Simulation summary

low-density a-InGaZnO<sub>4</sub> (ρ = 5.53 g/cm³), O atom (bonded to 2 Ga; 3.93 Å from the defect) at an O vacancy holding one H (charge -1; as H on metal; the missing O was bonded to 1 In and 2 Zn; nearest metals Zn at 1.2 Å, In at 1.9 Å, Zn at 2.1 Å, Ga at 3.1 Å and Zn at 3.7 Å) by r2SCAN (remark: such values missed their lab check; a learned potential made the glass; metals trap two of the electrons, and in HSE06 such forms are almost never as stable as charge +1; includes a lasting rearrangement of the glass; the sign means little, as η is near 1) => ¹⁷O quadrupole coupling constant (C_Q) 5.40 MHz, asymmetry parameter η of the electric field gradient tensor 0.97